Calculated properties

Formula, Space group, Functional, Remark, Formation energy [eV atom⁻¹], experiment
MoRu2Pt2Al4, "P3m1, trigonal", PET-OMat-S (machine-learned potential), -, -0.29, -
InGa2Al3N6, "Cm, monoclinic", MACE-MPA-0 (machine-learned potential), -, -0.90, -
Al2SeS, "P-6m2, hexagonal", rev-vdW-DF2, -, -0.91, -
LaIrSi3, "I4mm, tetragonal", PBE, -, -0.86, -
TaNbC2, R-3m, WC, doubtful: it includes the strain energy of another functional's geometry, -0.65, -
ScB2N3, "Cmcm, orthorhombic", rev-vdW-DF2, -, -0.97, -
InGaN2, "P3m1, trigonal", PBEsol, -, -0.22, -
WO3, Pm-3m, LDA, -, -2.52, formation enthalpy = -843 kJ/mol (ReO3 type)